Computed values

According to DFT (r2SCAN), V$_3$S$_5$ (C2/m) has an E$_{form}$ of -1.1 eV atom⁻¹. According to DFT (r2SCAN), CuIn2AlO5 (P-6m2) has an E$_{form}$ of -2.0 eV atom⁻¹.